First-principles data

BaW6O18 in P6mm, no. 183, +1.5% equibiaxial strain in (0001)
functional: r2SCAN
calculated bandgap: 0.00 eV

Ge2HfTiO6 in I4mm, no. 107
functional: PBE
calculated bandgap: 1.56 eV

Zn3CdF8 in Pm-3m, no. 221
functional: GW (G0W0@PBE)
calculated bandgap: 5.53 eV

MoTiN2 in P4/mmm, no. 123
functional: revPBE
calculated bandgap: 0.00 eV